Ta$_{2}$Mo$_{16}$H$_{3}$Te$_{24}$ [P$\bar{1}$, #2] by r2SCAN -> volume per atom 25 Å³/atom
HfCu$_{6}$Al$_{6}$ [Immm, #71] by r2SCAN -> net magnetic moment μ 0.0 μB per atom
ScH$_{2}$Br [P2$_{1}$/c, #14] by r2SCAN -> bulk modulus B 16 GPa
Zr$_{3}$O$_{4}$ [I$\bar{4}$m2, #119] by r2SCAN -> volumetric mass density 6.54 g/cm^3, cohesive energy 7.04 eV per atom, density of states at the Fermi energy 0.482 per eV per atom
HfC$_{3}$ [P$\bar{3}$, #147] by r2SCAN -> ΔH$_{f}$ -0.3 eV per atom
Ba3Tl2P4 [C2/c] by r2SCAN -> volume per atom 31 Å³/atom
CaGa2O4 [Fd-3m], (311) surface by r2SCAN -> E$_{surf}$ 0.9 J m⁻²
LiTiTa3N5 [Pmm2] by r2SCAN -> volume per atom 10 Å³/atom
ordered CsAcTa$_{1.5}$Nb$_{0.5}$O$_{7}$ [P4mm, #99] by r2SCAN -> volumetric mass density 7.43 g/cm^3, formation energy with respect to competing phases -2 meV/atom, cohesive energy 6.74 eV per atom
CaGeO$_{3}$ [R$\bar{3}$, #148], (11$\bar{2}$3) slab by r2SCAN -> E$_{surf}$ 0.8 J m⁻²
La$_{3}$Bi$_{5}$O$_{8}$I$_{8}$ [Cmm2, #35] by HSE06 -> calculated smallest direct gap 3.19 eV
LuScPd [C2/m], interstitial H by r2SCAN -> binding energy of a single interstitial H atom 0.87 eV, lattice volume expansion due to a single hydrogen interstitial 0.4 Å^3, ΔM$_{tot}$ of the cell on adding one H atom 0.00 μ_B
NdNiAl [P$\bar{6}$2m, #189], (20$\bar{2}$1) slab, NSP calculation by r2SCAN -> E$_{surf}$ 1.3 J m⁻²
alpha-CsCl [Pm-3m] by r2SCAN+rVV10 -> G-modulus 13 GPa, modulus of elasticity 32 GPa [experimental value: shear modulus = 9.91 GPa (CsCl structure, polycrystal, 298 K, Voigt-Reuss-Hill average of single-crystal constants, from single-crystal elastic constants), Young's modulus = 25 GPa (cubic, 293 K, polycrystal average from single-crystal data)]
pyrochlore Lu$_{2}$Ge$_{2}$O$_{7}$ by a fit to the RPA's screening (on r2SCAN's bands) -> inverse screening length 1.50 Å⁻¹
Al$_{3}$MoO$_{6}$ [R32, #155] by r2SCAN+U -> volume per atom 9 Å³/atom